α-ThSi2-type LaGe2 (space group I41/amd) was studied in r2SCAN meta-GGA, where its formation energy equals -0.75 eV per atom.